| Compound | Symmetry | System | Method | Surface formation energy [J/m^2] |
|---|---|---|---|---|
| hexagonal Be₃CaO₄ | P6̄2c | (0001) slab | DFT-r2SCAN | 1.00 |